| Formula | Space group | Case | Functional | Remark | Result |
|---|---|---|---|---|---|
| a-SiO2 surface at a coverage of 4.1 OH/nm² | - | band of the O-H stretch of OH bonded to Si (2 modes per cell) at the reacting site before the step O-H* + SiMe3(OMe) → O-SiMe2(OMe)* + CH4, 1.5 nm² cell | r2SCAN+rVV10 | not checked against measurements; one small patch, and a learned potential made the glass | IR band intensity per simulation cell (electric field along the surface normal) 110 km/mol |
| a-Si3N4 with 4.3 NH2/nm² and 4.3 NH/nm² | - | etch step (*N)3Si(NH2) + HF(g) + HF(g) → (*N)3SiF + HF(g) + NH3(g) (HF replacing NH2, with a second HF as the proton's relay), at the Si that starts bonded to N at 1.72, N at 1.75, N at 1.77 and N at 1.77 Å, whose 1.72 Å bond breaks, 1.16 nm² cell | HSE06-D3(BJ)//r2SCAN+rVV10 | r2SCAN+rVV10 missed its lab check on barriers; a higher saddle may lie on the way; a proton is already shared or passed in the adsorbed state; its edge-sharing tetrahedra may be unusually reactive; one patch of a glass that a learned potential made; one site of one small amorphous model; the saddle covers only a later part of the step; the surface is metastable, as it has a lower form | ΔE‡ relative to the adsorbed reactants 1.22 eV |
| Al2O3 film on the As-terminated In0.5Ga0.5As(001) substrate | - | As atom (bonded to 1 Ga at 2.48 Å, 1 In at 2.69 Å and 1 Al at 2.73 Å; 2.3 Å from the defect's centre; 0.8 Å into the In0.5Ga0.5As from the interface) at an As dangling bond (backed by one Al, one Ga and one In) with added OH (charge -1; spin moment 1 μB; 0.1 Å into the In0.5Ga0.5As from the interface) in a stack | HSE06 ΔSCF | atoms' shifts narrowly missed their lab check; one small model of the interface; the alloy is an ordered stand-in; the mean of any spin-split line; the passivant doesn't stay bonded at the defect; the defect has rebonded away from its first site | E_B(As 3d, with defect) − E_B(As 3d, same atom without defect) -1.17 eV |
| amorphous oxide of In and Zn in the atomic ratio 1:2 | - | In atom (bonded to 5 O; 2.12 Å from the defect) at an O vacancy (charge +2; the missing O was bonded to 2 In and 1 Zn; nearest metals In at 2.1 Å, Zn at 2.2 Å, In at 2.3 Å, Zn at 2.6 Å and Zn at 3.2 Å) | r2SCAN | not checked against measurements; a learned potential made the glass; without the cell's charged background, about 0.2 eV higher per unit of positive charge; with the core hole its sign may differ | In 1s binding energy shift without final-state effects, relative to the In average in the defect-free film 0.36 eV; initial-state In 1s core-level binding energy shift relative to the same atom in the defect-free structure 0.38 eV |
| clean Ta(110) surface | - | surface Ta atom (bonded to 10 Ta, and to As of the adsorbate; 0.1 Å above the adsorbate-free surface's top heavy atom) beside reacted AsH3 (split into As (on Ta) and 3 × H (on Ta)), coverage 0.81 per nm² | r2SCAN on r2SCAN+rVV10 geometries | other products may be lower | Ta Bader charge (ground state) 0.14 e; atoms-in-molecules (AIM) charge on Ta with the core vacancy present and its charge counted -0.57 e |
| the reaction CH3NC(CH3)NCH* → CH3CNCH* + CH3N* on Co/Si-terminated CoSi2(110) | - | - | harmonic transition-state theory on r2SCAN+rVV10//rev-vdW-DF2 | the same calculation in rev-vdW-DF2 missed its lab check on barriers | log10 of the forward rate constant in s⁻¹ at 200 °C 4.9; log10 of the forward rate constant in s⁻¹ at 300 °C 6.3; log10 of the forward rate constant in s⁻¹ at 400 °C 7.3; log10 of the reverse reaction rate per site in s⁻¹ at unit coverages and 300 °C 1.1 |
| monoclinic (P21/c) ZrO2 with In on 6.25% of the cation sites and compensating vacancies on 1.56% of the O sites | - | clamped to the polar phase's (001) plane at 0% biaxial strain, in its own lowest orientation, one quasi-random Zr30In2O63 cell | LDA | not checked against measurements | energy relative to the polar orthorhombic Pca2_1 film -31.3 meV per formula unit |
| amorphous oxide of Ga and Zn in the atomic ratio 2:1 | - | O atom (bonded to 2 Ga and 1 Zn; 2.66 Å from the defect) at an O vacancy with one H 3.6 Å away (charge -1; as H on metal; the missing O was bonded to 2 Ga and 1 Zn; the metals nearest to the vacant site are Ga at 1.5 Å, Ga at 1.6 Å, Zn at 2.1 Å, Ga at 3.2 Å and Ga at 3.2 Å) | r2SCAN | such values missed their lab check; a learned potential made the glass; metals trap two of the electrons; includes a lasting rearrangement of the glass | C_Q (e²qQ/h) of ¹⁷O 4.67 MHz; asymmetry parameter of the nuclear quadrupole interaction 0.74 |
| Si2H6 on NH2/H-terminated Si(100)-(2×1), one of each per dimer, with the NH2 groups all on one side of the dimer row | - | coverage 0.85 per nm², intact | r2SCAN+rVV10 | at best metastable, as a reacted form is lower in r2SCAN+rVV10 | deformation energy of the substrate 0.02 eV; E_def(adsorbate) 0.01 eV; adsorbate-surface interaction energy E_int at the adsorbed geometry -0.34 eV; nonlocal correlation contribution to the adsorption energy (dispersion) -0.20 eV |
| I-doped 2H-MoS2 (P63/mmc) with 1% of S sites substituted (3.7×10²⁰ cm⁻³) | - | bulk layered crystal, periodic array of neutral dopants, at the undoped r2SCAN+rVV10 lattice, no spin-orbit coupling | LAK on r2SCAN+rVV10 geometries | not checked against measurements; its carriers are neither clearly free nor bound | energy of the K conduction-band valley above the conduction-band minimum (undoped host) 0.038 eV |
| gas-phase reaction SiF4 + Si(CH3)3(N(CH3)2) → SiF3N(CH3)2 + SiF(CH3)3 | - | - | transition-state theory with Eckart tunneling on ωB97M-V//ωB97X-D3(BJ) | not checked against measurements | log10 k at 100 °C (high-pressure limit, k in cm³ molecule⁻¹ s⁻¹) -24.4; log10 k at 200 °C (high-pressure limit, k in cm³ molecule⁻¹ s⁻¹) -22.6; log10 k at 300 °C (high-pressure limit, k in cm³ molecule⁻¹ s⁻¹) -21.4; log10 k at 400 °C (high-pressure limit, k in cm³ molecule⁻¹ s⁻¹) -20.6 |
| glassy GeS2 | - | reaction Ge-S + HCl → Ge-Cl + H-S of one molecule with one Ge-S bond, at the bond with the lowest transition state found | r2SCAN+rVV10 | barely checked against measurements; a learned potential made the glass; probably about 0.2 eV too low, to judge by coupled cluster on molecules; the molecule may have easier ways to react; the attacked bond doesn't fully break | activation energy relative to the molecule's lowest-energy state next to the bond 0.05 eV |
| yttrium aluminum garnet (Y3Al5O12) | - | Nb_Y | DD-RSH-CAM | - | closest niobium–oxygen distance, charge state +2 2.08 Å; Nb off-site displacement, q = +2 0.01 Å; closest niobium–oxygen distance, charge state +1 2.14 Å; Nb off-site displacement, q = +1 0.00 Å; closest niobium–oxygen distance, charge state 0 2.25 Å; Nb off-site displacement, q = 0 0.00 Å |
| gaseous HfCpF2 | - | name: (cyclopentadienyl)difluorohafnium | G0W0@ωB97X-D3(BJ)//ωB97X-D3(BJ) | not checked against measurements | binding energy of occupied level 7 counted down from the HOMO, degenerate levels counted once 14.1 eV; binding energy of occupied level 8 counted down from the HOMO, degenerate levels counted once 14.3 eV; binding energy of occupied level 9 counted down from the HOMO, degenerate levels counted once 14.4 eV; binding energy of occupied level 10 counted down from the HOMO, degenerate levels counted once 14.4 eV; binding energy of occupied level 11 counted down from the HOMO, degenerate levels counted once 14.5 eV; binding energy of occupied level 12 counted down from the HOMO, degenerate levels counted once 14.9 eV |
| substitutional Ir at a site 2.2 Å below the Rh(111) surface | - | - | RPBE on rescaled rev-vdW-DF2 geometries | the same calculation in rev-vdW-DF2 missed its lab check on pure metals | E_sub (Ir replacing Rh, solid Ir and Rh as references) -0.08 eV; segregation energy ΔE_seg referenced to a like site 4.3 Å beneath the surface (negative values favour this site) 0.00 eV |
| amorphous oxide of In and Zn in the atomic ratio 2:1 | - | Zn atom (bonded to 4 O; 3.79 Å from the defect) at an O vacancy holding two H (charge 0; as two H on metals; the missing O was bonded to 1 In and 2 Zn; nearest metals Zn at 2.0 Å, In at 2.1 Å, Zn at 2.3 Å, In at 3.4 Å and In at 3.4 Å) | LAK on r2SCAN geometries | such values missed their lab check; a learned potential made the glass; the sign means little, as η is near 1 | nuclear quadrupole coupling constant C_Q of ⁶⁷Zn -13.4 MHz |
| hydroxylated m-HfO2(-111) surface (OH coverage: 2.3 nm⁻² terminal, 2.3 nm⁻² bridging) | - | gain peak (mostly the O-H stretch of hydrogen-bonded OH bonded to two Hf; the lower in wavenumber of 2 such) in the infrared difference spectrum (after less before, reacting groups only, field normal to the surface, 20 cm-1 line width) of the step O-H* + Si(nPr)Cl3 → O-Si(nPr)Cl2* + HCl, 1.3 nm² cell | r2SCAN+rVV10 | not checked against measurements; the product may have lower forms | per-cell gain in infrared absorption intensity, given as that of one equally tall line 18 km/mol |
| WN | Pm-3m | Ar trapped at a vacancy of N, Ar next to 4 W and 8 N | r2SCAN | not checked against measurements; the lowest interstitial has a host atom off its site, which may take a high barrier to reach; in the undisturbed crystal it would dissolve less, bind to vacancies much more strongly and perhaps move faster; the small cell strains the interstitial, raising its energy | interstitial Ar–vacancy binding energy without zero-point correction (positive = attractive) 3.58 eV; interstitial Ar–vacancy binding energy including zero-point energy (positive = attractive) 3.58 eV |
| CoAl | Pm-3m, #221 | (1 1 1)-oriented surface, 16.3 Å slab, with a stepped cut in a cell of 3.99 × 6.91 Å | r2SCAN | - | work function Φ 4.6 eV |
| A-type La2O3 | - | Y_La–O_i complex, charge -1, spin 1/2, about Cs symmetry, nucleus: O with 1 O at 2.09 Å and 5 La at 2.35 to 3.22 Å, 2.09 Å from the atom with the most spin | HSE06 | this charge is never the stable one | ¹⁷O A_iso -111 MHz; ¹⁷O anisotropic HFCC A_aniso (A∥ = A_iso + 2A_aniso) -66.5 MHz; eQV_zz/h at the ¹⁷O nucleus -6.59 MHz; nuclear quadrupole coupling asymmetry η 0.16; net unpaired spin inside the atomic Voronoi polyhedron 0.421 electrons; local s-channel spin population (PAW-sphere projection) 0.016 electrons |
| GaN(10-10), with one F on each top Ga and one H on each top N | - | N atom (in C8H25HfN4; bonded to H, 2 C and Hf; donating an H bond to N) of reacted Hf(NMe2)4 (turned into C8H25HfN4 (with H from the slab, on F)), coverage 1.01 per nm² | HSE06 ΔSCF on r2SCAN+rVV10 geometries | its lab check passed, but had no case like this; other products may be lower | N 1s core ionization energy (relative to the vacuum level of the surface with no adsorbate, calibrated using one experimental peak) 405.52 eV; N 1s chemical shift referenced to the substrate's own N 1s line 1.64 eV |
| α-Al2O3 | R-3c, #167 | W_Al, net spin 0 μB at charge -3 and 1 μB at charge -4 | HISS | one charge is never the lowest (negative U); an unsure charge correction; a lower state was found; from an extrapolated curve; such values missed their lab check | reorganization energy in charge state -4, from the optimized geometry of charge state -3 2.89 eV |
| amorphous oxide of Ga and Zn in the atomic ratio 1:2 | - | O atom (bonded to 1 Ga and 3 Zn; to 1 Ga and 2 Zn without the defect; 3.61 Å from the defect) at an O vacancy (charge +2; the missing O was bonded to 3 Zn; nearest metals Zn at 1.8 Å, Zn at 1.9 Å, Ga at 3.0 Å, Ga at 3.1 Å and Ga at 3.2 Å) | r2SCAN | not checked against measurements; a learned potential made the glass; includes a lasting rearrangement of the glass; without the cell's charged background, about 0.2 eV higher per unit of positive charge; with the core hole its sign may differ | O 1s binding energy shift without final-state effects, relative to the O average in the defect-free film -0.37 eV; initial-state O 1s core-level binding energy shift relative to the same atom in the defect-free structure 0.30 eV |
| Al2Sc | Fd-3m, #227 | freestanding nanowire (growth direction [110], diameter 0.46 nm), 5 atoms per repeat, as Al3Sc2 | r2SCAN | magnetic here, unlike the bulk, perhaps spuriously; a lower magnetic state may have been missed | smeared DOS at E_F (Fermi level inside the gap) 0.0041 states/(eV atom) |